Q: What does HSE06 give for N on O's site next to interstitial F in monoclinic ZrO2 (P21/c) (remark: N_O–F_i(+6) can rearrange into a lower defect; the host may rearrange around N_O–F_i(+6); N_O–F_i(+6) may not be converged; N_O–F_i can rearrange into a lower defect; F_i(+1) can rearrange into a lower defect; F_i can rearrange into a lower defect)?
A: The association energy for Fermi level at the host's own trapped hole's level (positive means attraction) is 1.60 eV.

Q: What does PBE0 give for an In-for-Hf substitution paired with a Sr-for-Hf substitution (In(Hf)–Sr(Hf)) in baddeleyite-type hafnia (remark: the host may rearrange around In_Hf–Sr_Hf(-1); the host may rearrange around Sr_Hf(0))?
A: The association energy for In(Hf)′ + Sr(Hf)× → (In(Hf)–Sr(Hf))′ (positive means attraction) is 0.65 eV.

Q: What does HSE06 give for substitutional Bi paired with a C interstitial defect (Bi(Si)–C(i)) in diamond cubic silicon (remark: the host may rearrange around Bi_Si–C_i(-1))?
A: The association energy for Bi(Si)× + C(i)′ → (Bi(Si)–C(i))′ (positive means attraction) is 1.14 eV.

Q: What does r2SCAN give for a B-for-C substitution paired with a F interstitial defect (B(C)–F(i)) in 4H-silicon carbide?
A: The association energy for B(C)• + F(i)• → (B(C)–F(i))•• (positive means attraction) is 1.85 eV, the association energy for B(C)× + F(i)• → (B(C)–F(i))• (positive means attraction) is 1.86 eV, the association energy for B(C)′ + F(i)• → (B(C)–F(i))× (positive means attraction) is 1.98 eV and the association energy for B(C)′ + F(i)′ → (B(C)–F(i))′′ (positive means attraction) is -0.50 eV.

Q: What does HSE06 give for a Ga-for-Hf substitution paired with a Ta-for-Hf substitution (Ga(Hf)–Ta(Hf)) in HfZrO4 (HZO) (Pc, no. 7) (ordered alloy structure) (remark: the host may rearrange around Ga_Hf–Ta_Hf(+2); the host may rearrange around Ga_Hf(+1))?
A: The association energy for Fermi level at the host's own trapped hole's level (positive means attraction) is 0.07 eV.

Q: What does HSE06 give for substitutional In paired with substitutional Si (In(Ge)–Si(Ge)) in alpha-germanium?
A: The association energy for Fermi energy at the valence band edge (positive means attraction) is -0.02 eV, the association energy for Fermi energy at mid-gap (positive means attraction) is -0.02 eV, the association energy for Fermi energy at the conduction band edge (positive means attraction) is -0.02 eV and the association energy for neutral pair from neutral constituents (positive means attraction) is -0.02 eV.

Q: What does HSE06 give for a La-for-Al substitution paired with a Mg-for-Al substitution (La(Al)–Mg(Al)) in sapphire (aluminum oxide) (remark: the host may rearrange around La_Al–Mg_Al(+1))?
A: The association energy for La(Al)• + Mg(Al)× → (La(Al)–Mg(Al))• (positive means attraction) is 0.76 eV.

Task: estimate the PBE0 result for a C-for-O substitution paired with a H interstitial defect (C(O)–H(i)) in α-quartz silicon dioxide.
Answer: association energy for C(O)× + H(i)• → (C(O)–H(i))• (positive means attraction) 0.99 eV, association energy for C(O)′ + H(i)• → (C(O)–H(i))× (positive means attraction) 4.51 eV and association energy for C(O)× + H(i)′ → (C(O)–H(i))′ (positive means attraction) 4.49 eV

Task: estimate the HSE06 result for Hf on La's site next to a vacancy of La in hexagonal La2O3 (P-3m1) (remark: Hf_La–v_La(-4) may not be converged).
Answer: association energy for Hf(La)′ + V(La)′′′ → (Hf(La)–V(La))′′′′ (positive means attraction) 0.18 eV

Task: estimate the HSE06 result for a Cl-for-S substitution paired with a H interstitial defect (Cl(S)–H(i)) in zinc blende ZnS (remark: Cl_S–H_i(+2) is lower with its parts further apart).
Answer: association energy for Cl(S)• + H(i)• → (Cl(S)–H(i))•• (positive means attraction) -0.45 eV

Q: What does HSE06 give for a Sc-for-Ga substitution paired with a Ga self-interstitial (Sc(Ga)–Ga(i)) in alpha-gallium(III) nitride (remark: the host may rearrange around Sc_Ga–Ga_i(-1))?
A: The association energy for Fermi energy at the conduction band edge (positive means attraction) is 0.80 eV.

Task: estimate the HSE06 result for a B-for-Ge substitution paired with a F interstitial defect (B(Ge)–F(i)) in zinc blende SiGe (F-43m, no. 216) (ordered alloy structure) (remark: B_Ge–F_i(0) can rearrange into a lower defect; B_Ge–F_i can rearrange into a lower defect; F_i(+1) can rearrange into a lower defect; F_i can rearrange into a lower defect).
Answer: association energy for B(Ge)′ + F(i)• → (B(Ge)–F(i))× (positive means attraction) 0.66 eV